We ran vdW-DF-cx on the (110) surface of MgLa2Zn (P4/mmm) (10.7 Å film) and found that its density of states within about 0.2 eV of the Fermi level is 0.959 states/eV per atom.
We ran HSE06 on a (100) slab of CuPd2Sc (film thickness ca. 10 Å, Miller indices {110} referred to the underlying tetragonal lattice) and found that its density of states within about 0.2 eV of the Fermi level is 0.275 states/eV per atom.
When Al4CrRu5(110) (P4/mmm) (8.4 Å thick layer) is calculated with AM05, the density of states within about 0.2 eV of the Fermi level is 0.951 states/eV per atom, the spin polarisation near the Fermi level is 20.43 % and the largest spin moment on one atom is 2.117 μB.
When Hf2Si(10-10) (P-62m) (6.3 Å thick layer) is calculated with r²SCAN+SOC, the density of states within about 0.2 eV of the Fermi level is 1.187 states/eV per atom.